Computed values

Task: estimate the r2SCAN result for an O_i[0] center in AgHS in C2/m, monoclinic (24-atom cell, from the pure elements).
Answer: defect formation energy -0.58 eV

Q: What does SG4 give for a V_Cu[0] center (site 2 of 3) in Cu4Te2S in P21/m, monoclinic (28-atom cell, from the pure elements) (remark: doubtful: it includes the strain energy of another functional's geometry)?
A: The defect formation energy is 0.63 eV.

Q: What does N12 give for a Sc_i[0] center in Sc4GeSe3 in I4/mmm, tetragonal (32-atom cell, from the pure elements) (remark: doubtful: it includes the strain energy of another functional's geometry)?
A: The defect formation energy is 3.32 eV.

Task: estimate the optB88-vdW result for a S_i[0] center in HfZrSSe3 in P-3m1, trigonal (48-atom cell, from the pure elements) (remark: doubtful: it includes the strain energy of another functional's geometry).
Answer: defect formation energy 1.05 eV

Task: estimate the HSE06 result for a neutral Pd-on-Sn antisite in Pd4NiCuSn2 in Pmmm (32-atom cell, from the pure elements) (remark: doubtful: it includes the strain energy of another functional's geometry).
Answer: defect formation energy 1.11 eV

Q: What does PET-OMAD-S (machine-learned potential) give for a V_As[0] center in Al2PAs in R-3m, rhombohedral (32-atom cell, from the pure elements)?
A: The defect formation energy is 1.37 eV.

Task: estimate the HSE06 result for a Cd_Te[0] center (site 7 of 7) in Cd6ZnTe7 in R3m, rhombohedral (42-atom cell, from the pure elements) (remark: doubtful: it includes the strain energy of another functional's geometry).
Answer: defect formation energy 3.96 eV

Q: What does PBEsol give for an In_P[0] center (site 3 of 4) in In6GaP4As3 in P1, triclinic (28-atom cell, from the pure elements)?
A: The defect formation energy is 2.18 eV.

Q: What does PET-OMAD-S+D3(BJ) (machine-learned potential) give for a neutral In-on-Sb antisite (site 3 of 3) in In2Ga2PSb3 in P3m1 (32-atom cell, from the pure elements)?
A: The defect formation energy is 1.45 eV.

Task: estimate the PBEsol result for a V_C[0] center in Y2CSe in P63/mmc, hexagonal (32-atom cell, from the pure elements).
Answer: defect formation energy 1.00 eV

Task: estimate the r2SCAN+rVV10 result for a V_Si[0] center in Ge4Si in I41/amd, tetragonal (50-atom cell, Si-rich) (remark: doubtful).
Answer: defect formation energy 3.05 eV

Q: What does r2SCAN give for a V_Pd[0] center (site 3 of 3) in Sr2CaPd4Sb3 in P-4m2, tetragonal (30-atom cell, from the pure elements)?
A: The defect formation energy is 0.87 eV.

Q: What does HSE06 give for a H_i[0] center in BaMn2As2O in P4/mmm, tetragonal (24-atom cell, from the pure elements) (remark: doubtful: it includes the strain energy of another functional's geometry)?
A: The defect formation energy is 1.38 eV.

Q: What does TM give for a V_F[0] center in LiSrCuF6 in P312, trigonal (27-atom cell, from the pure elements) (remark: doubtful: it includes the strain energy of another functional's geometry)?
A: The defect formation energy is 2.24 eV.

Task: estimate the PET-OMAD-S (machine-learned potential) result for a neutral Ta vacancy (site 1 of 4) in Ta4NbMoC3 in P3m1 (36-atom cell, from the pure elements).
Answer: defect formation energy 4.64 eV

Q: What does r2SCAN+SOC give for a Ti_Ga[0] center in Ti2Ga in I4/mmm, tetragonal (27-atom cell, Ga-rich)?
A: The defect formation energy is 1.84 eV.

Task: estimate the optB88-vdW result for a neutral Sr vacancy (13-fold site) in Sr6AgIn in C2/m (32-atom cell, from the pure elements) (remark: doubtful: it includes the strain energy of another functional's geometry).
Answer: defect formation energy 1.59 eV

Task: estimate the PET-OMat-S (machine-learned potential) result for a V_W[0] center (next to 1 Mo and 7 W) in W4Mo3 in R3m, rhombohedral (28-atom cell, Mo-rich).
Answer: defect formation energy 3.29 eV

Q: What does BEEF-vdW give for a W_Ge[0] center (next to 4 Mo, 5 Si and 1 W) in W2MoGe2Si4 in I4mm, tetragonal (36-atom cell, from the pure elements) (remark: doubtful: it includes the strain energy of another functional's geometry)?
A: The defect formation energy is 2.71 eV.

Task: estimate the r2SCAN result for a neutral Zr-on-Al antisite (site 2 of 2) in Hf12ZrAl3 in P4/mmm (32-atom cell, from the pure elements).
Answer: defect formation energy 1.74 eV

Q: What does r2SCAN give for a neutral N vacancy in Ti4SnBiN2 in P-6m2 (32-atom cell, from the pure elements)?
A: The defect formation energy is 4.45 eV.

Q: What does HSE06 give for a neutral In vacancy (site 2 of 7) in In7PAsSb5 in P1 (28-atom cell, from the pure elements) (remark: doubtful: it includes the strain energy of another functional's geometry)?
A: The defect formation energy is 3.25 eV.

Q: What does r2SCAN+SOC give for a Ru_Mo[0] center in MoRu4Al3 in I4/mmm, tetragonal (32-atom cell, from the pure elements)?
A: The defect formation energy is 1.64 eV.

Q: What does vdW-DF-cx give for a V_Y[0] center (14-fold site) in Y8Ru in P-62m, hexagonal (27-atom cell, Y-rich) (remark: doubtful: it includes the strain energy of another functional's geometry)?
A: The defect formation energy is 3.08 eV.

Q: What does vdW-DF2 give for a V_Si[0] center (site 2 of 3) in Ge2Si3 in I-4m2, tetragonal (30-atom cell, Ge-rich) (remark: doubtful: it includes the strain energy of another functional's geometry)?
A: The defect formation energy is 2.83 eV.

Q: What does MACE-MPA-0 (machine-learned potential) give for a V_Ag[0] center in Sc2PdAg in P4/mmm, tetragonal (32-atom cell, from the pure elements)?
A: The defect formation energy is 1.29 eV.

Task: estimate the rev-vdW-DF2 result for a V_La[0] center in LaAlGe (lanthanum aluminum germanide) in P-6m2, hexagonal (24-atom cell, from the pure elements).
Answer: defect formation energy 3.67 eV

Q: What does PBEsol give for a neutral Mg vacancy in MgCd3Te4 in I-42m (40-atom cell, from the pure elements) (remark: doubtful)?
A: The defect formation energy is 3.38 eV.

Q: What does r2SCAN give for a V_Hf[0] center in HfZrPd2Cu2Al2 in P-4m2, tetragonal (32-atom cell, from the pure elements)?
A: The defect formation energy is 1.66 eV.

Task: estimate the r2SCAN result for a V_Zr[0] center (next to 4 S and 2 Se) in a sheet of Zr3S2Se3Te (27-atom cell, from the pure elements).
Answer: defect formation energy 6.46 eV

Task: estimate the SevenNet-l3i5 (machine-learned potential) result for a V_Zn[0] center (site 2 of 4) in Cd2Zn4S3Se3 in Pm, monoclinic (24-atom cell, from the pure elements).
Answer: defect formation energy 3.24 eV

Q: What does HSE06 give for a V_Ba[0] center in BaCaLa2Rh in P4/mmm, tetragonal (30-atom cell, from the pure elements) (remark: doubtful: it includes the strain energy of another functional's geometry)?
A: The defect formation energy is 1.05 eV.